[DFT-PBEsol] PbGe3SSe3 (No. 160): harmonic mean of the directional hole effective masses = 0.256 m_0
[PBE+D3(BJ)] SnSeTe (No. 187): average volume per atom = 27 Å³ per atom